Computed values

PET-OMat-S (machine-learned potential) predicts that GaBNAs (Pmc21) has a lowest ω_opt(Γ) (< 0 if imaginary) of 106.6 1/cm.

RPA@r2SCAN gives VPtNi (#187) an E_form of -0.4 eV atom⁻¹.

HSE06 hybrid DFT predicts that GaAlBAs₃ (#156) (under 10 GPa pressure) has a calculated E_g (direct) of 1.384 eV.

HSE06 hybrid DFT gives CsCl-type cobalt monosilicide (#221) (+0.5% uniaxial deformation along [001]) an electronic DOS in a window of about ±0.2 eV centered on the Fermi energy of 0.100 states/eV per atom, a spin polarization ratio near the Fermi energy of 47.82 %, a largest single-site spin moment (m_max) of 1.078 μB, an energy relative to the unstrained structure of 0.079 meV atom⁻¹ and a uniaxial normal stress (compression negative) of 0.757 GPa.